Formula  Space group  System  Theory  Remark  Result
Ca3As2P  P-62m  +1.5% uniaxial strain along [0001], other dimensions held  hybrid DFT (HSE06)  without LO-TO splitting  highest-frequency Γ mode without LO–TO splitting 406 1/cm
BaSrAuP  F-43m, cubic  -  WC  -  electron band mass 0.14 m_e